Computed values

Formula & Theory & Remark & Unrelaxed work of separation [J/m²] & Spacing [Å] & Work function of the contact [eV] & Change of vacuum level on adding the sheet [eV] \\
\hline
monolayer SnSe on Ti(10-10) & r2SCAN+rVV10 & the sheet didn't stay whole & 2.967 & 1.615 & 3.930 & 0.035 \\
Ti (10$\bar{1}$0)/1L WSSe (S side down) contact & r2SCAN+rVV10 & the sheet didn't stay whole & 3.786 & 1.553 & 3.945 & 0.373 \\
monolayer Bi2Se3 on Mo(110) & r2SCAN+rVV10 & the sheet didn't stay whole & 4.862 & 1.959 & 4.658 & 0.421 \\
AuIn$_{2}$ (111)/1L ZrSe$_{2}$ contact & r2SCAN+rVV10 & - & 0.553 & 2.619 & 4.185 & 0.912 \\